An O atom (in CHO2; bonded to C, and to Hf of the surface) of reacted HCOOH (split into CHO2 (on Hf) and H (on O)) on hydroxylated monoclinic HfO2(001) surface (7.6 bridging OH/nm²) (coverage 0.95 per nm²) was studied in r2SCAN ΔSCF on r2SCAN+rVV10 geometries (remark: not checked against measurements; other products may be lower), where its O 1s core-electron binding energy shift (ΔCEBE) relative to O bound to C in an isolated HCOOH molecule equals -1.81 eV, its initial-state term of ΔE_B(O 1s) relative to O attached to C in HCOOH gas equals 0.14 eV and its final-state relaxation contribution to the O 1s chemical shift from oxygen bonded to carbon in the free HCOOH molecule equals -1.95 eV.

An O atom (bonded to 2 Si of the surface) of adsorbed atomic O on Si0.5Ge0.5(100)-(2×1) with the dangling bond of every dimer atom saturated by one Cl (coverage 0.82 per nm²) was studied in PBEsol ΔSCF on r2SCAN+rVV10 geometries (remark: not checked against measurements; one random arrangement of the alloy; a bond of the surface opens), where its ΔE_B(O 1s) relative to O bound to 2 H in H2O(g) equals -2.78 eV.

Within HSE06 ΔSCF on r2SCAN geometries, a Hf-on-Ge substitution next to the Ge vacancy in alpha-quartz GeO2 (space group P3121) (charge 0, atom: O with 2 O at 1.41 to 1.50 Å and 1 Hf at 2.74 Å, part of the defect) (remark: such values missed their lab check) is found to have an O 1s core-level binding energy shift from the defect-free crystal of 3.85 eV.

An O atom (neighbours In at 2.04 Å (which has 5 O), In at 2.15 Å (6 O), In at 2.31 Å (6 O)) in amorphous In-Ga oxide (In:Ga = 2:1) (defect-free, quenched sample 3) was studied in LAK ΔSCF on r2SCAN geometries (remark: not checked against measurements; a learned potential made the glass), where its XPS chemical shift ΔE_b of the O 1s level relative to its mean in the defect-free film equals -0.45 eV.

An O atom (in HO2; bonded to O, and to Ga of the surface) of reacted H2O2 (split into HO2 (on Ga) and H (on N)) on clean GaN(10-10) surface (coverage 1.01 per nm²) was studied in HSE06 ΔSCF on r2SCAN+rVV10 geometries (remark: not checked against measurements; other products may be lower; less sure, as electrons probably drifted into a level that the hole pulls down), where its O 1s BE shift (ref. O bound to H and O in H2O2 gas) equals -4.00 eV.

Within HSE06 ΔSCF on r2SCAN geometries, an Al-on-Zr substitution next to a Ca-on-Zr substitution in monoclinic ZrO2 (space group P21/c) (charge -3, atom: O with 1 Al at 1.83 Å, 1 Zr at 2.02 Å and 1 Ca at 2.33 Å, 1.8 Å from the defect) (remark: such values missed their lab check) is found to have an O 1s XPS chemical shift vs. the equivalent site in the defect-free crystal of -1.30 eV and an O 1s BE shift referenced to the mean over O sites in the pristine host of -1.55 eV.

Within r2SCAN ΔSCF, Al on Zr's site next to Ga on Hf's site in HfZrO4 (space group Pc) (polar orthorhombic phase, Hf and Zr in alternate (001) planes, charge -2, atom: O with 1 Al at 1.87 Å, 1 Ga at 1.91 Å and 1 Zr at 2.20 Å, 1.9 Å from the defect) (remark: such values missed their lab check) is found to have an O 1s XPS chemical shift vs. the equivalent site in the defect-free crystal of -0.29 eV, an O 1s BE shift referenced to the mean over O sites in the pristine host of -0.51 eV, an O 1s initial-state CLS vs. the equivalent site in defect-free bulk of -0.48 eV and a final-state contribution to the O 1s core-level shift relative to the same site in the perfect crystal of 0.19 eV.

A C-on-O substitution next to a Ti-on-In substitution in bixbyite In2O3 (space group Ia-3) (charge +1, on the In site with 6 O at 2.13 to 2.23 Å, atom: O with 1 C at 1.53 Å, 1 Ti at 2.03 Å and 2 In at 2.40 to 2.42 Å, 1.5 Å from the defect) was studied in HSE06 ΔSCF on r2SCAN geometries (remark: such values missed their lab check), where its O 1s core-level binding energy shift from the defect-free crystal equals 1.53 eV.